DFT (r2SCAN) predicts that ordered CuIn0.5Al0.5SeS (space group P1, #1) has a net moment of 0.0 μB/atom.